{"formula": "TiW3Fe4", "sg": "Im-3m, no. 229", "xc": "r2SCAN+Gutzwiller", "ratio of the Gutzwiller effective mass to the band mass": 1.19}
{"formula": "LiScMg2Cr4Si4", "sg": "P4mm, no. 99", "xc": "r2SCAN+Gutzwiller", "ratio of the Gutzwiller effective mass to the band mass": 1.12, "Sommerfeld coefficient γ per formula unit in the Gutzwiller approximation [mJ/(mol K²)]": 22.5, "Gutzwiller rms local moment √⟨m_z²⟩ at the most magnetic site [Bohr magnetons]": 1.80}
{"formula": "ZrTi3CrMn3Fe4", "sg": "R3m, no. 160", "case": "u: 5.6, bands: pbesol", "xc": "PBEsol+Gutzwiller with U = 5.6 eV", "ratio of the Gutzwiller effective mass to the band mass": 1.23, "Sommerfeld coefficient γ per formula unit in the Gutzwiller approximation [mJ/(mol K²)]": 61.3, "Gutzwiller rms local moment √⟨m_z²⟩ at the most magnetic site [Bohr magnetons]": 1.89}
{"formula": "Ti2VGa", "sg": "Cmcm, no. 63", "case": "bands: pbesol", "xc": "PBEsol+Gutzwiller", "ratio of the Gutzwiller effective mass to the band mass": 1.12, "Sommerfeld coefficient γ per formula unit in the Gutzwiller approximation [mJ/(mol K²)]": 12.7, "Gutzwiller rms local moment √⟨m_z²⟩ at the most magnetic site [Bohr magnetons]": 1.80}